Computed values

russellite bismuth tungsten oxide by Meep, on r2SCAN with the gap of HSE06 → metalens zone efficiency at 532 nm 55 %
Nb$_4$TiHfO$_8$N$_4$ (space group #4), gap: HSE06, wavelength: 532, pitch: 239, height: 266 by an index that was given by hand (remark: with an index that was given by hand) → metalens zone efficiency at 532 nm 80 %, film refractive index at 532 nm 3.00, optical constant k of the film at 532 nm 0.00